Simulation summary

The (10-14) surface of TlSbTe2 (R-3m) was studied in r2SCAN meta-GGA, where its IP equals 4.60 eV.

Within r²SCAN+rVV10, the (101) surface of CuMgInTe3 (copper magnesium indium telluride) (No. 20) is found to have an IP of 5.12 eV.

The (001) surface of CaLi2SiO4 (No. 121) was studied in r2SCAN meta-GGA, where its IP equals 5.09 eV.

Within r2SCAN meta-GGA, the (11-1) surface of Li2BF5 (No. 15) is found to have an IP of 8.70 eV.

Within r2SCAN meta-GGA, the (110) surface of monazite-type HoPO4 (remark: 4f levels left out) is found to have an IP of 7.50 eV.

The (101) surface of BaMn2V2O8 (I41/acd) was studied in r²SCAN+U, where its IP equals 5.58 eV.

Within r2SCAN meta-GGA, the (112) surface of Cu6TaO8 (copper tantalum oxide) (No. 97) is found to have an IP of 5.57 eV.

The (10-1) surface of Ca3Al2As4 (C2/c) was studied in r2SCAN meta-GGA, where its IP equals 4.26 eV.

Within r2SCAN meta-GGA, the (10-1) surface of Sr3Al3N5 (strontium aluminum nitride) (No. 2) is found to have an IP of 2.52 eV.

The (100) surface of Ba4Mg(CN2)4F2 (P21/c) was studied in r2SCAN meta-GGA, where its IP equals 5.80 eV.

The (001) surface of Sr2(O2)F2 (C2/m) was studied in r2SCAN meta-GGA, where its IP equals 4.86 eV.

The (101) surface of zircon-type NbBO4 was studied in r2SCAN meta-GGA, where its IP equals 7.44 eV.